First-principles data

Compound & Symmetry & Case & Theory & Remark & Result \\
\hline
SrBaSeS(10-11) surface & R3m, no. 160 & top layer a half-occupied layer of Ba, then S, from the bulk band edges & hybrid DFT (HSE06) & - & conduction band minimum below the vacuum level 1.04 eV \\
Nb3TeI7 & P3m1, no. 156 & H interstitial & r2SCAN+rVV10 with HSE06 band edges & - & 0–0 transition energy for hole capture starting from charge state 0 0.59 eV; Franck–Condon relaxation energy on hole trapping by the 0 charge state 0.13 eV; PL band maximum ħω_max for radiative capture of a VBM hole in charge state 0 0.46 eV; full width at half maximum of the emission band at 300 K for hole capture at charge 0 0.21 eV \\
ZnHgS2 & P-4m2, no. 115 & Zn-on-Hg antisite, in the growth limit that most favours this defect & r2SCAN with HSE06 band edges & - & formation energy at the VBM for charge state +2 0.45 eV; formation energy at the VBM for charge state 0 -0.05 eV \\
ZnSrO2 & Pnma, no. 62 & vacancy on the O sublattice, 4c (0.05, 0.25, 0.74) & r2SCAN with HSE06 band edges & further charges may be stable & (2+/1+) thermodynamic transition level above the valence band edge 2.22 eV; (2+/1+) thermodynamic transition level below the conduction band edge 1.62 eV; (1+/0) thermodynamic transition level above the valence band edge 2.43 eV; donor ionization energy (1+/0) 1.41 eV \\
Ho2CF2(0001) surface & P-3m1, no. 164 & top layer F, then Ho & DFT (r2SCAN) & - & displacement of surface fluorine atoms away from the middle of the slab 0.01 Å \\
pyrite-type CdS2 & Pa-3 & F on S's site, in the growth that favours it most & r2SCAN with HSE06 band edges & - & formation energy at the VBM for charge state -1 1.44 eV \\
Fe4Ta4Si7(110) surface & I4/mmm, no. 139 & top layer 2 Si, then Ta & DFT (r2SCAN) & - & work function φ 4.96 eV \\
rutile SnO2 & P42/mnm & Ga on Sn's site next to Ga on Sn's site & PBE0 & the host may rearrange around Ga_Sn–Ga_Sn(+1) & pair binding energy ((Ga_Sn-Ga_Sn)[1+] from Ga_Sn[0] + Ga_Sn[1+], energy released on pairing) 0.28 eV \\